{"formula": "BaSrZn2Sn2", "sg": "P-3m1", "case": "(10-12) surface plane, top layer Sn, then Zn", "xc": "DFT-r2SCAN", "tensile surface stress averaged over directions [N/m]": 0.4}
{"formula": "CrRhSnO6", "sg": "P42nm", "case": "(100) surface plane, top layer 3 O, then CrRhSn", "xc": "DFT-r2SCAN", "work function [eV]": 6.3}
{"formula": "PbNiF6", "sg": "R-3", "case": "(10-11) surface plane, top layer a half layer of Ni, then F, from the bulk band edges", "xc": "r²SCAN+U", "ionization energy [eV]": 10.1}
{"formula": "SrSbS2F", "sg": "P-1", "case": "Sb vacancy, site 2i at 0.27 0.6 0.63, in the growth that favours it most", "xc": "r²SCAN+rVV10 with HSE06 band edges", "formation energy with Fermi level at valence band top (charge +1) [eV]": -0.04, "formation energy with Fermi level at valence band top (charge -1) [eV]": 1.90}